ScSb on InP(001) was studied in r²SCAN with HSE06 band edges (remark: this method failed its lab check), where its E<sub>c</sub> − E<sub>F</sub> at the interface equals -0.16 eV and its E<sub>F</sub> − E<sub>v</sub> at the interface equals 1.50 eV.
Within r²SCAN with HSE06 band edges, a MoSi<sub>2</sub> contact on Si(001), with Zn segregation (remark: this method failed its lab check) is found to have an E<sub>c</sub> − E<sub>F</sub> at the interface of 0.64 eV and an E<sub>F</sub> − E<sub>v</sub> at the interface of 0.48 eV.
P4/mmm MnIr(112) on P21/c Sr2B2O5(001) was studied in r²SCAN+rVV10 with HSE06 band edges (remark: this method failed a lab check: a barrier's change between two metals on one substrate), where its E<sub>c</sub> − E<sub>F</sub> at the interface equals 2.16 eV and its E<sub>F</sub> − E<sub>v</sub> at the interface equals 4.01 eV.
a PtTe contact on AlGaN<sub>2</sub>(0001) was studied in r²SCAN with HSE06 band edges (remark: this method failed its lab check), where its E<sub>c</sub> − E<sub>F</sub> at the interface equals 1.18 eV and its E<sub>F</sub> − E<sub>v</sub> at the interface equals 3.01 eV.